DFT results

Q: What does DFT (r2SCAN) give for a neutral Te-site vacancy (V<sub>Te</sub>) (site 1 of 2) in monoclinic Sc<sub>4</sub>GaTe<sub>2</sub>Se (P2/m, no. 10) (32-atom cell, from the pure elements)?
A: The defect formation energy is 3.81 eV.

Q: What does MACE-MPA-0 (machine-learned potential) give for monoclinic Mn<sub>3</sub>FeBC<sub>3</sub> (Pm, no. 6)?
A: The volume is 8.0 Å³/atom.

Task: estimate the EAM (force field) result for rhombohedral CoNi<sub>2</sub>Cu<sub>5</sub> (R3m, no. 160).
Answer: shear modulus (Hill average) 62.25 GPa, Young's modulus (Hill average) 162.5 GPa, elastic constant C11 250.3 GPa, elastic constant C12 98.51 GPa, elastic constant C13 74.71 GPa and elastic constant C33 253.3 GPa

Task: estimate the r2SCAN+D3(BJ) result for hexagonal ZrRu<sub>6</sub>P<sub>4</sub> (P-6m2, no. 187).
Answer: density of states within about 0.4 eV of the Fermi level 0.348 states/eV per atom

Task: estimate the hybrid DFT (HSE06) result for a 2D sheet of ordered In<sub>0.25</sub>Ga<sub>0.75</sub>Se<sub>0.75</sub>S<sub>0.25</sub>.
Answer: calculated widest gap near the Fermi level 2.693 eV and calculated gap between filled and empty levels 2.693 eV

Q: What does hybrid DFT (HSE06) give for a neutral Ti antisite on the Ta site (Ti<sub>Ta</sub>) in tetragonal TiTaCo<sub>2</sub> (P4/mmm, no. 123) (32-atom cell, from the pure elements) (remark: doubtful: it includes the strain energy of another functional's geometry)?
A: The defect formation energy is -0.21 eV.

Task: estimate the PET-OMat-S (machine-learned potential) result for cubic MgPtIn (F-43m, no. 216).
Answer: bulk modulus 81 GPa

Q: What does TM give for a neutral C interstitial defect (C<sub>i</sub>) in tetragonal HfZr<sub>4</sub>Ag (P4/mmm, no. 123) (24-atom cell, from the pure elements) (remark: doubtful: it includes the strain energy of another functional's geometry)?
A: The defect formation energy is -2.00 eV.